First-principles data

[r2SCAN+SOC] Ca2 Cl2 F5 Rb3 [I4/mmm]: valence-band spin splitting Δ_v = 0.00 meV, VB spin-splitting coefficient α = 0.00 eV Å, spin splitting Δ_CB = 0.00 meV, coefficient α of the linear-in-k spin splitting in the conduction band = 0.00 eV Å